First-principles data

crystal; symmetry; functional; mean atomic volume [Å^3/atom]
SnMg₅Y₆; Cmmm; DFT (r2SCAN); 27.2
Ba3OsO7; P4/mbm; DFT (r2SCAN); 15.9